AgRh₂S₄ [Fd3̄m] / DFT (r2SCAN) / ε″ (interband, 3 eV) 15 / ε″ (interband, 5 eV) 6.9
Au₆ZnSb [C2/m] / DFT (r2SCAN) / ε″ (interband, 3 eV) 11 / ε″ (interband, 5 eV) 5.1
AgIn5 [P4/mmm] / DFT (r2SCAN) / ε″ (interband, 3 eV) 4.3 / ε″ (interband, 5 eV) 1.3
Sr₂Cu₅Au₁₂ [R3̄m] / DFT (r2SCAN) / ε″ (interband, 3 eV) 8.7 / ε″ (interband, 5 eV) 4.4
CaAu₂Sn [P6₃/mmc] / DFT (r2SCAN) / ε″ (interband, 0.5 eV) 91 / ε″ (interband, 0.75 eV) 68 / ε″ (interband, 1 eV) 48 / ε″ (interband, 1.25 eV) 25 / ε″ (interband, 1.5 eV) 11 / ε″ (interband, 2 eV) 6.6
Sr4Pt3Ge [Pmm2] / DFT (r2SCAN) / ε″ (interband, 3 eV) 8.0 / ε″ (interband, 5 eV) 5.4
Ca2MgNi4Sb3 [P-4m2] / DFT (r2SCAN) / ε″ (interband, 3 eV) 6.9 / ε″ (interband, 5 eV) 6.4
ZrTiAl2 [P4/mmm] / DFT (r2SCAN) / ε″ (interband, 3 eV) 14 / ε″ (interband, 5 eV) 11
Sc₂Pt₂Al [C2/c] / DFT (r2SCAN) / ε″ (interband, 3 eV) 11 / ε″ (interband, 5 eV) 9.1
Ba₂CaPd₄Bi₃ [P4̄m2] / r²SCAN+rVV10 / ε″ (interband, 0.5 eV) 41 / ε″ (interband, 0.75 eV) 34 / ε″ (interband, 1 eV) 16 / ε″ (interband, 1.25 eV) 15 / ε″ (interband, 1.5 eV) 18 / ε″ (interband, 2 eV) 11
NbRe [Pm-3m] / DFT (r2SCAN) / ε″ (interband, 3 eV) 25 / ε″ (interband, 5 eV) 23
Ba₇BiSb₂O₂ [I4/mmm] / r²SCAN+rVV10 / ε″ (interband, 0.5 eV) 13 / ε″ (interband, 0.75 eV) 4.8 / ε″ (interband, 1 eV) 1.7 / ε″ (interband, 1.25 eV) 0.93 / ε″ (interband, 1.5 eV) 0.91 / ε″ (interband, 2 eV) 3.6
Hf2MnIr [Fm-3m] / DFT (r2SCAN) / ε″ (interband, 0.5 eV) 33 / ε″ (interband, 0.75 eV) 22 / ε″ (interband, 1 eV) 21 / ε″ (interband, 1.25 eV) 23 / ε″ (interband, 1.5 eV) 25 / ε″ (interband, 2 eV) 20
La7In3N2 [Cmmm] / DFT (r2SCAN) / ε″ (interband, 0.5 eV) 28 / ε″ (interband, 0.75 eV) 32 / ε″ (interband, 1 eV) 26 / ε″ (interband, 1.25 eV) 31 / ε″ (interband, 1.5 eV) 30 / ε″ (interband, 2 eV) 18
MgNi₆Sn₆ [P6/mmm] / DFT (r2SCAN) / ε″ (interband, 0.5 eV) 86 / ε″ (interband, 0.75 eV) 44 / ε″ (interband, 1 eV) 31 / ε″ (interband, 1.25 eV) 33 / ε″ (interband, 1.5 eV) 24 / ε″ (interband, 2 eV) 19
Y₃Pt₄Al₄ [Immm] / DFT (r2SCAN) / ε″ (interband, 3 eV) 11 / ε″ (interband, 5 eV) 6.4